Simulation summary

With rVV10, we obtain for orthorhombic NdTe3 (space group Cmcm, no. 63) a total magnetic moment per atom of 0.76 μ_B/atom.

With MS-B86bl, we obtain for the (110) surface plane of tetragonal VPd2Zn (space group P4/mmm, no. 123) (7.7 Å film) a total magnetic moment per atom of 0.51 μ_B/atom.

With HSE06, we obtain for the (001) surface plane of tetragonal Ni8Sb (space group I4/mmm, no. 139) (3.6 Å film) (remark: doubtful: the cells may be in different spin or electronic states, so their differences needn't come from the stated change) a total magnetic moment per atom of 0.78 μ_B/atom.

With HSE06, we obtain for the (100) surface plane of tetragonal La3Fe2B2N3 (space group I4/mmm, no. 139) (7.3 Å film) a total magnetic moment per atom of 0.45 μ_B/atom.

With MS0, we obtain for the (100) surface plane of tetragonal Gd2Au2Sn (space group P4/mbm, no. 127) (3.9 Å film) a total magnetic moment per atom of 3.02 μ_B/atom.

Calculations on the (001) surface plane of tetragonal Ni4Au3 (space group I4/mmm, no. 139) (12.1 Å film) with r²SCAN yield a total magnetic moment per atom of 0.44 μ_B/atom.

Calculations on CrAsTe (space group P213) with HSE06 yield a total magnetic moment per atom of 1.00 μ_B/atom.

Calculations on the (100) surface of KMnCl3 (space group P4/mbm) (3.4 Å film) with BEEF-vdW (remark: not the ground state) yield a total magnetic moment per atom of 1.00 μ_B/atom.